Simulation summary

MACE-MPA-0 (machine-learned potential) gives monoclinic W5V2 (C2/m, monoclinic) an energy of formation of -0.09 eV per atom.